{"formula": "α-cristobalite SiO2(101) with 4.9 single silanols per nm²", "case": "C atom (in C12H33N4Ti; bonded to 2 H, N and C; C-N 1.49 Å, C-C 1.52 Å) of reacted Ti(NEtMe)4 (turned into C12H33N4Ti (with H from the slab, on O)), coverage 0.61 per nm²", "xc": "HSE06 ΔSCF on r2SCAN+rVV10 geometries", "remark": "its lab check passed, but had no case like this; other products may be lower", "C 1s core-electron binding energy (CEBE) from the adsorbate-free substrate's vacuum level on a scale anchored to one measured line [eV]": 291.39}